First-principles data

Q: What does GGA-PBEsol give for zinc-blende germanium carbide?
A: The bulk modulus B is 191 GPa.

Task: estimate the GGA-PBEsol result for MgScNi in P-62m.
Answer: bulk modulus B 83 GPa

Q: What does GGA-PBEsol give for Ti3FeRu5Si3 in Imm2?
A: The bulk modulus B is 263 GPa.

Task: estimate the SevenNet-0 (machine-learned potential) result for BaCa$_{2}$La$_{3}$Ge$_{3}$Sn$_{3}$ in C2.
Answer: bulk modulus B 43 GPa

Q: What does r²SCAN give for LaTaO$_{4}$ (lanthanum tantalate) in C2/c?
A: The bulk modulus B is 139 GPa.

Task: estimate the MACE-MPA-0 (machine-learned potential) result for LaY3Au2 in P4/mmm.
Answer: bulk modulus B 52 GPa

Task: estimate the PET-OMat-S (machine-learned potential) result for Mg$_{3}$RuPd$_{2}$In$_{2}$Ge in Amm2.
Answer: bulk modulus B 84 GPa

Q: What does SevenNet-0 (machine-learned potential) give for Ir$_{5}$Al$_{6}$ in Immm?
A: The bulk modulus B is 165 GPa.

Task: estimate the MACE-MPA-0 (machine-learned potential) result for Mn$_{4}$FeNi$_{5}$ in P2/m.
Answer: bulk modulus B 160 GPa

Task: estimate the PET-OMat-S (machine-learned potential) result for LiTi$_{3}$Co$_{8}$Si$_{4}$ in Pm$\bar{3}$m.
Answer: bulk modulus B 190 GPa

Q: What does r²SCAN give for Y$_{5}$ScNi$_{2}$Zn$_{4}$ in C2/m?
A: The bulk modulus B is 74 GPa.

Q: What does GGA-PBEsol give for Sc2RuPd in P4/mmm?
A: The bulk modulus B is 142 GPa.

Q: What does PET-OMat-S (machine-learned potential) give for Ta$_{6}$V$_{2}$Pd in Immm?
A: The bulk modulus B is 187 GPa.

Q: What does MACE-MPA-0 (machine-learned potential) give for BaSrCaPbSe$_{4}$ in P2/m?
A: The bulk modulus B is 42 GPa.

Q: What does PET-OMat-S (machine-learned potential) give for RuRhNiAl$_{3}$ in P4mm?
A: The bulk modulus B is 179 GPa.

Q: What does GGA-PBEsol give for Fe13Co2Ir in P4/mmm?
A: The bulk modulus B is 212 GPa.